Calculated properties

Pb2SnSSe2 [Imm2] was studied in r2SCAN, where its a equals 4.277 angstrom, its b-axis lattice constant equals 6.059 angstrom, its lattice parameter c equals 12.96 angstrom, its mass per unit volume equals 7.148 g/cm³, its mean nearest-neighbour distance equals 2.928 angstrom and its average distance d_avg from Se to the 6 nearest atoms equals 3.062 angstrom.
Within B1WC, GdScO3 [Pnma] (+1% uniaxial strain along [100]) is found to have a calculated bandgap energy of 5.69 eV.